{"compound": "Fe4IrAl5", "system": "film with its surfaces parallel to the (110) planes, ca. 8 Å thick, outermost aluminum exchanged for gallium", "method": "r²SCAN", "electronic density of states near the Fermi level (within about 0.2 eV) [states/eV per atom]": 0.501, "spin polarization ratio near the Fermi energy [%]": -27.00, "largest on-site spin moment [μB]": 2.872}
{"compound": "PdAsS", "space_group": "P213", "system": "point defect P_{S}, 1/8 substitution", "method": "HSE06", "electronic density of states near the Fermi level (within about 0.4 eV) [states/eV per atom]": 0.337}
{"compound": "MgCdZnTe3", "space_group": "Cm", "method": "PBEsol", "reciprocal of the direction-averaged inverse hole effective mass [m0]": 0.262, "polycrystalline shear modulus in the Voigt-Reuss-Hill approximation [GPa]": 15.44, "Young's modulus (Voigt–Reuss–Hill average) [GPa]": 41.25, "Poisson's ratio (Voigt–Reuss–Hill average)": 0.336, "polycrystalline longitudinal sound velocity [km/s]": 3.499}
{"compound": "Sc5CoAg4(110) slab", "space_group": "P4/mmm", "system": "slab thickness = 9.2 Å", "method": "r2SCAN+rVV10", "net spin moment [μ_B/atom]": 0.02}
{"compound": "SrPtH4", "space_group": "Immm", "system": "neutral H vacancy, 36-atom cell", "method": "r²SCAN", "mean outward relaxation of the nearest neighbours around the defect [Å]": -0.015, "maximum atomic displacement in the host lattice [Å]": 0.175}
{"compound": "HfFeB4", "space_group": "Cmmm", "system": "neutral point defect Fe_{B} (site 1 of 3), 24-atom supercell", "method": "PBEsol", "electronic density of states near the Fermi level (within about 0.4 eV) [states/eV per atom]": 0.439}
{"compound": "Sn2GeSi", "space_group": "P63mc", "system": "neutral Si-on-Sn antisite (next to 1 Si and 3 Sn), 32-atom cell", "method": "HSE12s", "electronic density of states near the Fermi level (within about 0.4 eV) [states/eV per atom]": 0.138}
{"compound": "Cd4HgZnTe6", "space_group": "R3", "system": "neutral point defect Hg_{Te} (next to 3 Cd and 1 Zn), 24-atom supercell, referenced to the pure elements", "method": "LDA", "remark": "doubtful: it includes the strain energy of another functional's geometry", "formation energy [eV]": 2.50}
{"compound": "Ga2AlN2As", "space_group": "Pm", "system": "neutral point defect Al_{Ga} (site 3 of 4), 24-atom supercell", "method": "r²SCAN", "mean outward relaxation of the nearest neighbours around the defect [Å]": -0.043, "maximum atomic displacement in the host lattice [Å]": 0.043}
{"compound": "pyrochlore-type In2Si2O7", "system": "point defect As_{O} (4-fold site), 1/28 substitution", "method": "r2SCAN+D3(BJ)", "substitution energy [eV]": 9.68}
{"compound": "YCuIn", "space_group": "P-62m", "method": "r²SCAN", "atomic volume [Å^3/atom]": 21.0}
{"compound": "Na2MgSnSe4(100) slab", "space_group": "I-4", "system": "slab thickness = 13.8 Å", "method": "HISS", "electron affinity (EA) [eV]": 3.77}
{"compound": "La2SbO2(101) slab", "space_group": "I4/mmm", "system": "slab thickness = 11.5 Å", "method": "LDA", "electronic density of states near the Fermi level (within about 0.2 eV) [states/eV per atom]": 0.103}
{"compound": "NiBi2F8", "system": "point defect Hf_{Bi} in a sheet, 1/6 substitution", "method": "LDA+U", "remark": "not the ground state", "total magnetization of the cell [μB]": 5, "largest on-site spin moment [μB]": 1.591}
{"compound": "HfTa2N", "space_group": "P4/nmm", "system": "(100) surface, 6.5 Å film", "method": "HSE06", "electronic density of states near the Fermi level (within about 0.2 eV) [states/eV per atom]": 0.541}
{"compound": "TiC2O6", "space_group": "P21/c", "system": "point defect B_{C}, 25% B doping", "method": "GW (G0W0@r2SCAN)", "remark": "doubtful", "calculated largest spacing between adjacent energy levels near the Fermi level [eV]": 2.644}
{"compound": "La3Ag3Zn8", "space_group": "C2/m", "system": "neutral point defect V_{La} (site 2 of 2), 28-atom supercell", "method": "HSE06", "electronic density of states near the Fermi level (within about 0.4 eV) [states/eV per atom]": 0.465}
{"compound": "CuSn2(111) slab", "space_group": "Fm-3m", "system": "slab thickness = 18.5 Å", "method": "PBEsol", "specific surface energy [J m⁻²]": 0.58}
{"compound": "Zr3In2Al(110) slab", "space_group": "P4/mmm", "system": "slab thickness = 8.7 Å", "method": "r2SCAN+SOC", "electronic density of states near the Fermi level (within about 0.2 eV) [states/eV per atom]": 0.938}
{"compound": "MoWPt4Ni3", "space_group": "Cm", "method": "HSE06", "electronic density of states near the Fermi level (within about 0.4 eV) [states/eV per atom]": 0.369}
{"compound": "Pt5PbSi", "space_group": "P4/mmm", "system": "neutral Pt vacancy (11-fold site), 28-atom cell", "method": "r2SCAN+rVV10", "electronic density of states near the Fermi level (within about 0.4 eV) [states/eV per atom]": 0.219}
{"compound": "LiInS2(100) slab", "space_group": "Pna21", "system": "slab thickness = 10.3 Å", "measured": "bulk LiInS2 (orthorhombic, Pna21): band gap = 3.57 eV (direct)", "method": "HISS", "calculated direct gap Eg,dir [eV]": 3.273}
{"compound": "Pu4SO3F4", "space_group": "I-42m", "method": "SevenNet-l3i5 (machine-learned potential)", "E_form [eV/atom]": -3.17}
{"compound": "K2PbSeTe", "space_group": "P21/m", "method": "HSE06", "E_form [eV/atom]": -0.93}